First-principles data

According to DFT (r2SCAN), an interstitial bromine atom in tungsten in Im-3m (ground-state configuration, Br in 5-fold W coordination, matrix W forced out of lattice positions) has a vibrational energy ħω of Br in the fixed host (lowest of three modes) of 20 meV, a vibrational energy ħω of Br in the fixed host (middle of three modes) of 46 meV and a vibrational energy ħω of Br in the fixed host (highest of three modes) of 46 meV.